First-principles data

## bare Cu(111), TiI4 adsorbed on a full inhibitor layer of aniline (bound by aniline → C6H6N* + ½ H2; 5.4 per nm²), less one molecule per cell,, 1.48 nm² cell
r²SCAN+rVV10 results
nearest-neighbor distance from the molecule's I to inhibitor H: 3.04 Å
z-position of the precursor Ti relative to the top heavy atom of the undisturbed layer: 3.9 Å
net Bader charge on the adsorbed molecule: -0.14 e

## clean TiN (100) facet, TiI4 adsorbed on a full inhibitor layer of butanethiol (bound by BuSH → C4H9S* + ½ H2; 5.6 per nm²), 1.78 nm² cell
r²SCAN+rVV10 results
remark: its electronic state is in doubt; the reference layer relaxed to a lower form
nearest-neighbor distance from the molecule's I to inhibitor H: 3.18 Å
z-position of the precursor Ti relative to the top heavy atom of the undisturbed layer: 4.0 Å
net Bader charge on the adsorbed molecule: -0.16 e